Compound  Space group  Method  Remark  Energy of mixing ΔE_mix (reference states: WO₃ and MoO₃, both in space group P4/nmm) [meV atom⁻¹]
MoO₆W  P4mm  AM05  doubtful: it includes the strain energy of another functional's geometry  3.417